Computed values

crystal, symmetry, system, method, result
intermetallic TaIrRhZn, I-4m2, "ε_[001] = +1.5%, uniaxial", r2SCAN, V/N 14.7 Å^3/atom
CdN6, C2, at 15 GPa, r2SCAN, V/N 10.5 Å^3/atom
Al2BAs3, P3m1, (0001) plane strained biaxially by +3%, TASK, computed energy band gap 0.73 eV
MoLuO4Cl, P-1, "+2% (001) biaxial strain, out-of-plane dimension fixed", r2SCAN, strain energy E_s 8.192 meV per atom; half-trace of the in-plane stress tensor (compression negative) 3.723 GPa